Simulation summary

HSE06 + transition-state theory with r2SCAN prefactors predicts that interstitial H in amorphous In-Al-Zn-O with an In:Al:Zn atomic ratio of 3:1:2 (simulation cell of 154 atoms, sample ID 2) (remark: a learned potential made the glass; the activation energy is too high, to judge by measurements on In-Ga-Zn oxides) has a log10 D (cm²/s) at 100 °C, q = +1 of -19.0, a log10 D (cm²/s) at 200 °C, q = +1 of -15.2, a log10 D (cm²/s) at 300 °C, q = +1 of -12.8 and a log10 D (cm²/s) at 400 °C, q = +1 of -11.1.